DFT (LDA) gives the Cu(Au) defect in ZnAg7Au3 [P3, No. 143] (1 in 9) (remark: doubtful: it includes the strain energy of another functional's geometry) an energy of substitution of 0.41 eV.
DFT-HSE06 gives As substituting for Se (3-fold site) in KCuZrSe3 [Cmcm] (1 in 18) (remark: doubtful: it includes the strain energy of another functional's geometry) an energy of substitution of 2.26 eV.
DFT-HSE06 gives the Ag(Ti) defect in B2 RuTi [Pm-3m, No. 221] (1 in 16) (remark: doubtful: it includes the strain energy of another functional's geometry) an energy of substitution of 3.43 eV.
DFT-r2SCAN predicts that the Pb(Sc) defect in In2ScYN4 [P2/m, No. 10] (1 in 4) has an energy of substitution of 6.45 eV.
DFT-r2SCAN predicts that the Y(La) defect in Al6IrLa [P4/mmm, No. 123] (1 in 4) has an energy of substitution of 0.48 eV.
WC predicts that Ge substituting for Ga (site 2 of 2) in Ga3AlP4 [I-42m] (1 in 15) (remark: doubtful: it includes the strain energy of another functional's geometry) has an energy of substitution of 1.55 eV.
rVV10 gives the Au(Cu) defect in CuSiO3 [Pmma, No. 51] (1 in 6) (remark: not the ground state) an energy of substitution of 2.28 eV.
r2SCAN+D3(BJ)-ATM gives Ge substituting for Ga in Ga2Al3N5 [Imm2] (1 in 10) (remark: doubtful: it includes the strain energy of another functional's geometry) an energy of substitution of 2.85 eV.
rVV10 gives P substituting for Se (site 2 of 2) in ZrSe2 [P63/mmc] (1 in 24) an energy of substitution of 1.30 eV.
DFT-PBEsol predicts that the Ti(Pt) defect in Pt2B [P63/mmc, No. 194] (1 in 16) has an energy of substitution of -1.22 eV.
r2SCAN+D3(BJ) predicts that the I(Te) defect (site 2 of 4) in Ga7InTe4S4 [P3m1, No. 156] (1 in 12) has an energy of substitution of 0.78 eV.
DFT-HSE06 gives the Pb(Al) defect (site 2 of 2) in Al2SrTe4 [P4/nbm, No. 125] (1 in 8) (remark: doubtful: it includes the strain energy of another functional's geometry) an energy of substitution of 1.68 eV.